First-principles data

The Zr_Hf–O_i center in monoclinic HfO2 (charge -1, spin 1/2, about C1 symmetry, nucleus: Hf with 8 O at 2.05 to 2.32 Å, 2.18 Å from the atom with the most spin) was studied in PBEsol on HSE06 geometries (remark: this charge is never the stable one), where its Voronoi atomic spin population ρ equals -0.009 electrons.